C8H8HoNO9 in P-1 by r2SCAN+rVV10 shifted to the HSE06 gap -> n (λ = 589 nm, E at 33° to b) 1.59, index of refraction at 589 nm along a principal axis tilted 38° from a 1.85, refractive index n for 589 nm light polarised almost normal to the a–b plane 1.90
FrMgFeF6 in Imma by r2SCAN+U shifted to the HSE06 gap -> n (E ∥ a, λ = 589 nm) 1.53, RI at 589 nm (along b) 1.52, n (E ∥ c, λ = 589 nm) 1.53
SrPtGeO5 in C2/c by r2SCAN shifted to the HSE06 gap -> refractive index n for 589 nm light polarised at 7° to the c axis 2.37, RI at 589 nm (along b) 2.46, refractive index nearly perpendicular to (100) at a wavelength of 589 nm 2.50
Cs3AcU2Se6 in C2/m by r2SCAN+rVV10 shifted to the HSE06 gap -> RI at 589 nm (along b) 1.87, index of refraction at 589 nm along a principal axis tilted 8° from a 1.99, refractive index n for 589 nm light polarised almost normal to the a–b plane 2.24
K4CeHo3O8 in R-3m by r2SCAN+U shifted to the HSE06 gap -> n(E ⊥ c) at 589 nm 1.86, n (E ∥ c, λ = 589 nm) 1.78
K3ScSb2S6 in C2/m by r2SCAN+rVV10 shifted to the HSE06 gap -> refractive index at 589 nm normal to the ab plane 2.71, n (E ∥ a, λ = 589 nm) 3.46, RI at 589 nm (along b) 3.47
BiGa2AlSe6 in C2/c by r2SCAN shifted to the HSE06 gap+SOC -> refractive index nearly perpendicular to (100) at a wavelength of 589 nm 2.91, RI at 589 nm (along b) 3.10, refractive index n for 589 nm light polarised at 9° to the c axis 3.76
ordered Cs0.5Rb1.5AgBi in Pm by r2SCAN shifted to the HSE06 gap+SOC -> index of refraction at 589 nm along a principal axis tilted 33° from a 2.96, RI at 589 nm (along b) 3.96, refractive index n for 589 nm light polarised at 49° to the c axis 4.54
Al4SnS7 in Pmn2_1 by r2SCAN shifted to the HSE06 gap -> n (E ∥ a, λ = 589 nm) 2.31, RI at 589 nm (along b) 2.28, n (E ∥ c, λ = 589 nm) 2.34
La2PdInO6 in P2_1/c by r2SCAN shifted to the HSE06 gap -> index of refraction at 589 nm along a principal axis tilted 27° from a 2.68, refractive index n for 589 nm light polarised at 61° to the c axis 2.77, n (λ = 589 nm, E at 9° to b) 3.10
SrPb2O2Br2 in C2/m by r2SCAN+rVV10 shifted to the HSE06 gap -> refractive index nearly perpendicular to (100) at a wavelength of 589 nm 2.12, refractive index n for 589 nm light polarised at 8° to the c axis 2.15, RI at 589 nm (along b) 2.21
M2-phase vanadium dioxide by r2SCAN+U shifted to the HSE06 gap -> RI at 589 nm (along b) 2.93, index of refraction at 589 nm along a principal axis tilted 33° from a 3.10, refractive index n for 589 nm light polarised at 33° to the c axis 3.27; vs observed: VO2 (P21/c): refractive index 2.76 (at 3400 nm)